First-principles data

Sn$_{2}$AgMg$_{8}$ (C2/m) by DFT-r2SCAN => free-carrier plasma energy without interband screening 4.52 eV, lowest bare plasma energy over all polarisations 4.47 eV, lowest plasmon energy 11.84 eV, plasmonic FOM (−Re ε/Im ε) at 633 nm 0.42, solar-weighted absorptance of an optically thick sample 29 %, T$_{vis}$ of a 10 nm film 13 %
AlSi2Te6 (C2/c) by r²SCAN+rVV10 => ρλ along the worst axis 504 ×10⁻¹⁶ Ω m²
CaRhZnSi2 (I-4m2) by DFT-r2SCAN => ρλ along the worst axis 13.4 ×10⁻¹⁶ Ω m²
Pa$_{2}$SrBa$_{3}$N$_{6}$ (C2/m) by DFT-r2SCAN => average partial charge on barium by Bader partitioning 1.33 e, average partial charge on strontium by Bader partitioning 1.46 e, average partial charge on protactinium by Bader partitioning 2.48 e, average partial charge on nitrogen by Bader partitioning -1.73 e